First-principles data

At the PBEsol+SOC level, ZrNi3B (Pm-3m) shows a density of states within about 0.2 eV of the Fermi level of 0.933 states/eV per atom.

At the SCAN level, Ru2IrNi2Al5 (P4mm) shows a density of states within about 0.2 eV of the Fermi level of 0.387 states/eV per atom.

According to r2SCAN, Nb3Sc2Zn (P4/mmm) (in the Zr3Sc2Zn lattice) has a density of states within about 0.2 eV of the Fermi level of 1.023 states/eV per atom.

At the r2SCAN+rVV10 level, Ti6O (P-31m) (under uniaxial strain of +3.6% in the [0001] direction) shows a density of states within about 0.2 eV of the Fermi level of 0.760 states/eV per atom, an energy relative to the unstrained cell of 14.87 meV/atom and a uniaxial stress, positive in tension of 8.509 GPa.

At the PBEsol+SOC level, CrGa (Cmcm) shows a density of states within about 0.2 eV of the Fermi level of 0.950 states/eV per atom, a largest spin moment on one atom of 0.804 μB and a largest orbital moment on one atom, in size of 0.002 μB.

At the revTPSS level, AlPbP (R3m) shows a density of states within about 0.2 eV of the Fermi level of 0.422 states/eV per atom.

At the PBEsol level, Ni3CuAl4 (P4/mmm) shows a density of states within about 0.2 eV of the Fermi level of 0.315 states/eV per atom, a shear modulus (Hill average) of 70.57 GPa, a Young's modulus (Hill average) of 184.9 GPa, an elastic constant C11 of 205.3 GPa, an elastic constant C12 of 142.5 GPa and an elastic constant C13 of 142.0 GPa.

At the r2SCAN level, Ga2Al2N3As (P3m1) (+2% biaxial strain in the (0001) plane) shows a density of states within about 0.2 eV of the Fermi level of 0.078 states/eV per atom, an energy relative to the unstrained cell of 8.025 meV/atom and a mean in-plane stress, positive in tension of 5.019 GPa.

At the HSE06 level, Cu3Ni (P63/mmc) (in the Cu3Al lattice) shows a density of states within about 0.2 eV of the Fermi level of 0.300 states/eV per atom.

According to LDA, Sc3CoIn2 (P4/mmm) (+2.4% equibiaxial strain in (110)) has a density of states within about 0.2 eV of the Fermi level of 0.803 states/eV per atom, a largest spin moment on one atom of 0.086 μB and a mean in-plane stress, positive in tension of 3.256 GPa.

At the LDA level, Cu5In (C2/m) (-1.5% equibiaxial strain in (001)) shows a density of states within about 0.2 eV of the Fermi level of 0.279 states/eV per atom, an energy relative to the unstrained cell of 5.480 meV/atom and a mean in-plane stress, positive in tension of -4.848 GPa.

At the HSE06 level, Al2Si (P4/nmm) shows a density of states within about 0.2 eV of the Fermi level of 0.354 states/eV per atom.

According to HISS, antiperovskite Sc3InN (Pm-3m) (under uniaxial strain of -2.4% in the [110] direction) has a density of states within about 0.2 eV of the Fermi level of 0.406 states/eV per atom, an energy relative to the unstrained cell of 7.721 meV/atom and a uniaxial stress, positive in tension of -5.998 GPa.

At the MS2 level, NbRh (Pm-3m) shows a density of states within about 0.2 eV of the Fermi level of 1.687 states/eV per atom and a mean Fermi velocity of 4.054 10⁵ m/s.

According to PBEsol, Ca3Mg3Zn2 (P-62m) has a density of states within about 0.2 eV of the Fermi level of 0.731 states/eV per atom.

At the rVV10 level, Zr3TaN4 (Pmm2) shows a density of states within about 0.2 eV of the Fermi level of 0.359 states/eV per atom.

At the PBEsol level, NiAgCu3 (Imm2) (+3% equibiaxial strain in (001)) shows a density of states within about 0.2 eV of the Fermi level of 0.449 states/eV per atom, an energy relative to the unstrained cell of 12.83 meV/atom and a mean in-plane stress, positive in tension of 5.647 GPa.

At the LAK level, Au2Pd2SnSb (I4mm) shows a density of states within about 0.2 eV of the Fermi level of 0.432 states/eV per atom.

At the r2SCAN level, NbPd2 (Immm) (pressurized to 6 GPa) shows a density of states within about 0.2 eV of the Fermi level of 0.568 states/eV per atom and a mean Fermi velocity of 5.932 10⁵ m/s.

At the r2SCAN+D3(BJ) level, Hf3S2SeTe3 (R3) (-1% equibiaxial strain in (0001)) shows a density of states within about 0.2 eV of the Fermi level of 0.117 states/eV per atom, an energy relative to the unstrained cell of 2.141 meV/atom and a mean in-plane stress, positive in tension of -1.162 GPa.

At the AM05 level, Tl2PBi (I-42d) shows a density of states within about 0.2 eV of the Fermi level of 0.127 states/eV per atom.

According to r2SCAN+SOC, CoPtH6 (R-3) has a density of states within about 0.2 eV of the Fermi level of 0.075 states/eV per atom, a largest spin moment on one atom of 1.029 μB and a largest orbital moment on one atom, in size of 0.019 μB.

According to MN15-L, Cu2SnTe3 (Imm2) (pressurized to 3 GPa) has a density of states within about 0.2 eV of the Fermi level of 0.052 states/eV per atom.

At the r2SCAN+rVV10 level, Sc2NiSb (Amm2) shows a density of states within about 0.2 eV of the Fermi level of 0.508 states/eV per atom and a mean Fermi velocity of 3.261 10⁵ m/s.

According to r2SCAN+rVV10, hexagonal Mn3Ge (+2.4% equibiaxial strain in (11-20)) has a density of states within about 0.2 eV of the Fermi level of 0.773 states/eV per atom, a spin polarisation near the Fermi level of -40.39 % and a largest spin moment on one atom of 3.711 μB. When unstrained Mn3Ge (D0_19, P63/mmc) is measured, the ordered moment is 2.4 μB (for Mn, 77 K, composition Mn3.4Ge).

At the r2SCAN level, Mg2SiGe2 (Cm) shows a density of states within about 0.2 eV of the Fermi level of 0.210 states/eV per atom, a shear modulus (Hill average) of 19.53 GPa, a Young's modulus (Hill average) of 52.36 GPa, a Poisson's ratio (Hill average) of 0.340, a longitudinal speed of sound in a polycrystal of 4.800 km/s and a transverse speed of sound in a polycrystal of 2.362 km/s.

At the r2SCAN level, SrCaN4 (C2) (under uniaxial strain of +1% in the [010] direction) shows a density of states within about 0.2 eV of the Fermi level of 0.438 states/eV per atom, an energy relative to the unstrained cell of 0.327 meV/atom and a uniaxial stress, positive in tension of 0.642 GPa.

According to LDA, HgO (P63mc) (in the CdO lattice) has a density of states within about 0.2 eV of the Fermi level of 0.090 states/eV per atom.

According to LAK, Pt7Ni (Fm-3m) has a density of states within about 0.2 eV of the Fermi level of 1.040 states/eV per atom, a spin polarisation near the Fermi level of -51.60 % and a largest spin moment on one atom of 1.194 μB.

According to PBEsol, TaVWRu (P4mm) (under uniaxial strain of -3% in the [110] direction) has a density of states within about 0.2 eV of the Fermi level of 0.513 states/eV per atom, a mean Fermi velocity of 3.412 10⁵ m/s, an energy relative to the unstrained cell of 11.73 meV/atom and a uniaxial stress, positive in tension of -8.248 GPa.

At the MS1 level, MoGeC2 (P3m1) (in the MoSiC2 lattice) shows a density of states within about 0.2 eV of the Fermi level of 0.382 states/eV per atom.

According to sX-LDA, Hf2MoPt (Fm-3m) has a density of states within about 0.2 eV of the Fermi level of 0.316 states/eV per atom and a mean Fermi velocity of 5.452 10⁵ m/s.